crystal & case & functional & remark & result \\
\hline
Nb-doped KTaO3 perovskite (1 Nb replacing Ta per 8 f.u.) & stress-free, space group R3m & r2SCAN+rVV10 & not checked against measurements & max. O displacement from ideal site 0.01 Å \\
perovskite SrZrO3 with 1 Ta for Zr and 1 N for O in 8 formula units & lowest arrangement found, stress-free, space group P1 & r2SCAN+rVV10 & not checked against measurements & max. O displacement from ideal site 0.50 Å; max. N displacement from ideal site 0.33 Å \\